Calculated properties

* an isolated pair of neutral F and Ne atoms, lowest electronic state found, head-on collision, by centre-of-mass energy: scalar-relativistic PBE0 (remark: not checked against measurements) closest-approach distance at 1000 eV 0.2946 Å, closest-approach distance at 3000 eV 0.166 Å
* two-atom system of uncharged Cl and Ge in free space, lowest electronic state found, head-on collision, by centre-of-mass energy: scalar-relativistic PBE0 (remark: not checked against measurements) closest-approach distance at 1000 eV 0.511 Å, closest-approach distance at 3000 eV 0.3382 Å